First-principles data

formula & space group & functional & result \\
\hline
KAgPuCl$_{6}$ & P$\bar{3}$1c & r²SCAN+U & energy above hull 9 meV/atom; density 3.53 g/cm³ \\
RbI$_{2}$Br & Cm & r²SCAN+rVV10 & energy above hull 55 meV/atom; cohesive energy 2.26 eV/atom; density 4.20 g/cm³; formation energy with spin-orbit coupling -0.948 eV/atom \\